Calculated properties

| Crystal | Symmetry | System | Theory | Result |
|---|---|---|---|---|
| monoclinic ZnTeO$_4$ | #13 | +1.2% isotropic strain within the (010) plane | MACE-MPA-0 (machine-learned potential) | strain energy per atom 2.368 meV/atom; average in-plane stress (σ$_{xx}$ + σ$_{yy}$)/2 (tensile > 0) 2.671 GPa |
| cubic BN | - | -0.5% isotropic strain within the (111) plane | BLYP+D3(BJ) | strain energy per atom 0.988 meV/atom; average in-plane stress (σ$_{xx}$ + σ$_{yy}$)/2 (tensile > 0) -5.311 GPa |
| tetragonal Y$_2$O$_2$BrI | #99 | shear strain of +6.75% between the [110] and [001] directions | DFT-LDA | strain energy per atom 4.956 meV/atom; shear stress τ 1.168 GPa |
| B19 WIr | Pmma | -1.5% biaxial strain in the (100) plane | PET-OMat-S (machine-learned potential) | strain energy per atom 13.24 meV/atom; average in-plane stress (σ$_{xx}$ + σ$_{yy}$)/2 (tensile > 0) -9.892 GPa |
| trigonal Mg$_3$ZnO$_4$ | #156 | under uniaxial strain of +1% in the [0001] direction | BLYP | strain energy per atom 0.681 meV/atom; σ$_{uniaxial}$ (tensile > 0) 1.717 GPa |
| tetragonal B$_3$N$_2$P | #119 | under uniaxial strain of +4.5% in the [100] direction | GFN1-xTB (tight binding) | strain energy per atom 25.55 meV/atom; σ$_{uniaxial}$ (tensile > 0) 22.35 GPa |
| Al5C3N | P63mc | -3% biaxial strain in the (10-10) plane | PET-MAD-S 1.6 (machine-learned potential) | strain energy per atom 23.40 meV/atom; average in-plane stress (σ$_{xx}$ + σ$_{yy}$)/2 (tensile > 0) -11.49 GPa |
| tetragonal Hg$_2$Mg$_2$Se$_3$Te | #115 | -1.6% isotropic strain within the (100) plane | DFT-LDA | strain energy per atom 3.127 meV/atom; average in-plane stress (σ$_{xx}$ + σ$_{yy}$)/2 (tensile > 0) -1.115 GPa |
| NbPt3 | Pm-3m | +1% biaxial strain in the (001) plane, other dimensions held | CHGNet 0.3.0 (machine-learned potential) | strain energy per atom 4.537 meV/atom; average in-plane stress (σ$_{xx}$ + σ$_{yy}$)/2 (tensile > 0) 4.885 GPa |
| triclinic Li$_2$InAlSeS$_3$ | #1 | biaxially strained by +1.6% in the (001) plane, cell otherwise fixed | r2SCAN meta-GGA | strain energy per atom 2.972 meV/atom; average in-plane stress (σ$_{xx}$ + σ$_{yy}$)/2 (tensile > 0) 1.297 GPa |
| In4GaP2Sb3 | R3m | +2% biaxial strain in the (0001) plane | SevenNet-l3i5+D3(BJ) (machine-learned potential) | strain energy per atom 5.874 meV/atom; average in-plane stress (σ$_{xx}$ + σ$_{yy}$)/2 (tensile > 0) 1.542 GPa |
| tetragonal Mg$_3$BN$_3$ | #123 | +1% isotropic strain within the (001) plane | DFT-LDA | strain energy per atom 1.929 meV/atom; average in-plane stress (σ$_{xx}$ + σ$_{yy}$)/2 (tensile > 0) 2.882 GPa |